Calculated properties

With MS0, we obtain for Ag₂KPSe₄(100) surface in I4̄2m, #121 (3.4 Å thick film) an E_vac − E_CBM of 3.07 eV.

With SCAN+rVV10, we obtain for a (001)-oriented surface of barium titanium sulfide (BaTiS₄) in C2/c, #15 (13.9 Å thick film) an E_vac − E_CBM of 3.85 eV.

Calculations on the (100) surface of Rb3AuSn4 in Pmmn (10.6 Å film) with DFT (LDA) yield an E_vac − E_CBM of 3.11 eV.

Calculations on a (100)-oriented surface of potassium lithium zinc telluride (KLiZnTe₂) in C2/m, #12 (6.0 Å thick film) with SCAN+rVV10 yield an E_vac − E_CBM of 2.04 eV.